Sr₂Ta₂O₇ (C2/m, no. 12), (110) face, 11.2 Å thin film
functional: PBEsol
γ_surf: 0.6 J/m2

Sr2CdSb2 (Cmc21), (110) surface, 9.1 Å film
functional: HSE12
remark: doubtful: it includes the strain energy of another functional's geometry
γ_surf: 0.7 J/m2

LaO₂ (Amm2, no. 38), (010) face, 3.7 Å thin film
functional: PBEsol
γ_surf: 0.8 J/m2

Sr2ZnNAs (P21/m)
functional: HSE06
V/N: 23 Å³ per atom

CsScS₂ (R3m, no. 160)
functional: HSE06
electron effective mass: 0.56 m_e

Ba₃ZnO₄ (R3̄c, no. 167), neutral barium vacancy (V(Ba)), 32-atom supercell, referenced to the pure elements
functional: PET-OMat-S (machine-learned potential)
formation energy E_f: 6.2 eV

Ti₂C (I4₁/amd, no. 141), tantalum dopant on a titanium site (Ta(Ti)), 1 out of 16
functional: r²SCAN+SOC
energy of substitution: 0.2 eV

Hg₄Mg₈TeS₇Se₄ (P3m1, no. 156)
functional: MACE-MPA-0 (machine-learned potential)
C44: 12.85 GPa
max. Γ phonon freq. (computed cell): 325.4 1/cm
enthalpy of mixing ΔH_mix from the P3m1 end members HgMg₂S₂Se and HgMg₂Te₂Se: 6.863 meV atom⁻¹
ν (Hill average): 0.360
polycrystalline longitudinal sound velocity: 3.890 km/s
isotropic aggregate V_S: 1.819 km/s